With r2SCAN meta-GGA, we obtain for EuNpO4(OH)·H2O (P-1) a mean Bader basin volume (Eu) of 15.2 Å³, a mean Bader basin volume (Np) of 14.6 Å³, a mean Bader basin volume (O) of 15.2 Å³ and a mean Bader basin volume (H) of 1.8 Å³.

Calculations on Fe2GaSi (Pm-3m) with r2SCAN meta-GGA yield a net moment of 0.07 μB per atom.

With r2SCAN meta-GGA, we obtain for VFe6Ge (P4/mmm) a magnetisation of 1.54 T and a spin polarisation at Fermi level of -54 %.

With r2SCAN meta-GGA, we obtain for Sc3GaS (Pnma) an electrons per atom (filled shells, S 3p) of 4.6 and a band centre from the Fermi level (filled shells, S 3p) of -5.49 eV.

With r2SCAN+rVV10, we obtain for KCeGeSe4 (P21, no. 4) a hole mass (along b) of 26 m_e.

With r2SCAN meta-GGA, we obtain for HfAl2Si (Cmcm, no. 63) an interband ε2 (3 eV) of 23 and an interband ε2 (5 eV) of 11.

Calculations on gamma-BiB3O6 (P21/c, no. 14) with r2SCAN meta-GGA yield an elastic constant (C11) of 336 GPa, an elastic constant (C12) of 50.0 GPa, an elastic constant (C13) of 59.1 GPa, an elastic constant (C22) of 362 GPa, an elastic constant (C23) of 65.1 GPa and an elastic constant (C33) of 269 GPa.

With r2SCAN meta-GGA, we obtain for SrCu7Zn5 (Imm2, no. 44) a colour CIELAB (L*) of 89, a colour CIELAB (a*) of 1, a colour CIELAB (b*) of 10 and a colour CIELAB (C*) of 10.

With r2SCAN meta-GGA, we obtain for CaCo2Ga5 (Immm, no. 71) a mean Bader basin volume (Ca) of 14.4 Å³, a mean Bader basin volume (Co) of 15.5 Å³ and a mean Bader basin volume (Ga) of 17.3 Å³.

Calculations on CrGe2 (Pnma) with r2SCAN meta-GGA yield a mean Bader basin volume (Cr) of 11.6 Å³ and a mean Bader basin volume (Ge) of 17.5 Å³.

Calculations on CsBrF4 (Immm) with r2SCAN shifted to the HSE06 gap yield a refractive index at 589 nm (along a) of 1.44, a refractive index at 589 nm (along b) of 1.77 and a refractive index at 589 nm (along c) of 1.78.

Calculations on Rb2TlPuCl6 (P21/c) with r2SCAN+U yield an electrons per atom (filled shells, Pu 5f) of 5.2, a band centre from the valence band top (filled shells, Pu 5f) of -0.54 eV, an electrons per atom (filled shells, Cl 3p) of 5.5 and a band centre from the valence band top (filled shells, Cl 3p) of -2.65 eV.

Calculations on KHgPdCl6 (C2, no. 5) with r2SCAN+rVV10 shifted to the HSE06 gap yield a refractive index at long wavelengths of 1.96, an electronic permittivity of 3.83, a refractive index at 589 nm of 2.21, a birefringence at long wavelengths of 0.096, a birefringence at 589 nm of 0.184 and an onset of direct absorption at 1 per μm of 2.12 eV.

Calculations on CsMnMo2O8 (C2/m) with r2SCAN+U shifted to the HSE06 gap yield a refractive index at long wavelengths of 1.83, an electronic permittivity of 3.36, a refractive index at 589 nm of 1.88, a birefringence at long wavelengths of 0.053, a birefringence at 589 nm of 0.056 and a Abbe number of 27.

Calculations on Cs3FeF6 (Fm-3m, no. 225) with r2SCAN+U yield a net moment of 0.00 μB per atom.

Calculations on TmNiGa4 (Cmcm) with r2SCAN meta-GGA yield a unscreened plasma energy of free electrons of 4.90 eV, a least unscreened plasma energy over polarisations of 3.68 eV, a lowest plasmon of 14.77 eV, a plasmonic quality −ε1/ε2 at 633 nm of 0.11, a sunlight absorbed by an opaque piece of 35 % and a daylight through a 10 nm film of 16 %.